DFT results

DFT (PBEsol) gives Ca3CdF8 (space group Pm-3m) an E_f of -3.5 eV atom⁻¹.
DFT (PBEsol) predicts that Al2NP (space group Pmm2, #25) has an E_f of -0.8 eV atom⁻¹.
DFT-LDA gives GaB4P4Sb (space group I-4) an E_f of -0.2 eV atom⁻¹.
r2SCAN meta-GGA gives PbMgBiH (space group P4/nmm, #129) an E_f of 0.1 eV atom⁻¹.
PET-OMat-S (machine-learned potential) gives Co5IrNi2Si4 (space group I-42m, #121) an E_f of -0.3 eV atom⁻¹.
DFT (PBEsol) gives YCuS2 (space group P2/m, #10) an E_f of -1.4 eV atom⁻¹.
DFT (PBEsol) predicts that Mg4P6As12S (space group I-43m) has an E_f of 0.1 eV atom⁻¹.
PET-OMat-S+D3(BJ) (machine-learned potential) gives Mg2Hg2SSe3 (space group P3m1) an E_f of -0.7 eV atom⁻¹.